compound	space group	system	functional	remark	VBM depth below vacuum [eV]
Ge4SnTe5(010) slab	Cm	film 4.2 angstroms in thickness	rev-vdW-DF2	-	4.4
B2Ba2CdO6(100) slab	C2/m	film 4.2 angstroms in thickness	r²SCAN	-	3.9
MgCd2ZnO4	C2/m	(010) surface, 6.3 Å film	r²SCAN	-	5.0
BiNO4	Aem2	sheet, 2-layer-thick film	rVV10	-	8.2
AgCl6Rb2Rh(110) slab	Fm-3m	film 10.5 angstroms in thickness	r²SCAN	-	6.2
Se2TeY2(010) slab	Immm	film 8.4 angstroms in thickness	r²SCAN	-	5.5
As3Ga5PSb(010) slab	Cm	film 8.1 angstroms in thickness	SG4	-	4.8
Al4As4SeZn(11-20) slab	R3m	film 4.0 angstroms in thickness	PBEsol	-	5.6
BrCoS	C2/m	sheet, 2-layer-thick film	HSE06	-	6.7
BrHK2O(010) slab	P2_1/m	film 6.3 angstroms in thickness	r²SCAN	-	4.7
H4NiRb2(100) slab	I4/mmm	film 11.7 angstroms in thickness	HSE06	-	4.4
AlBiCa2O6(010) slab	P2_1/c	film 11.1 angstroms in thickness	HSE06	-	6.8
HgP2	Pna21	(100) surface, 14.7 Å film	HSE06	-	5.1
Y2CF2	P-3m1	(11-20) surface, 10.9 Å film	MS1	-	3.0
VOF	Pnma	(001) surface, 10.3 Å film	HISS	-	6.8
MgO8Sn6Zn	-	sheet	LDA	doubtful	3.7
Ba2Zn2O2SeTe	P3m1	(11-20) surface, 6.3 Å film	r²SCAN+D3(BJ)-ATM	-	4.5
Al4GaN5(100) slab	I-4	film 3.5 angstroms in thickness	PBEsol	-	5.5
AsCd4ISe2(100) slab	I-42m	film 6.2 angstroms in thickness	r²SCAN	-	5.6
SbSeO	-	sheet	HSEsol	-	5.3
BrTeY	Pmmn	sheet, 1 monolayer	r²SCAN+rVV10	-	5.7
Ba2Se3(010) slab	P-1	film 19.6 angstroms in thickness	HISS	-	4.1
In2PSb(110) slab	I-42d	film 4.4 angstroms in thickness	HSE06	-	5.5
AgS2Sb(100) slab	Pnma	film 12.3 angstroms in thickness	PBEsol+D3(BJ)	-	5.6